First-principles data

When Co at a (11-23)[1-100] STGB in hcp Ru (1.21 solute atoms per nm²) is calculated with GGA-PBEsol (remark: the same calculation in r2SCAN missed its lab check), the segregation energy at the most stable site, relative to the most stable site in bulk Ru (negative = bound) is -0.24 eV.